CuInP2S6-type CuSbP2Se6 monolayer, relaxed from polar initial geometry, dipole pointing upward | r2SCAN+rVV10 (remark: not checked against measurements; another form is lower than the polar one) | shortest Sb–Se bond length for 6-coordinate Sb: 2.83 angstrom | largest Sb-Se separation within the 6-atom coordination shell of Sb: 2.96 angstrom | Cu–Se bond length at 3-coordinated Cu: 2.35 angstrom